DFT results

atomic silicon incorporated interstitially just below the (111)-oriented Pd surface, 1.7 Si atoms/nm², lowest-energy site 2.15–4.3 Å below the surface by rev-vdW-DF2 (remark: metastable, as a structure with a displaced host atom lies lower) -> Si height above the topmost atoms of the clean surface -3.20 Å, shortest Si–Pd distance 2.21 Å, Bader charge on Si 1.79 e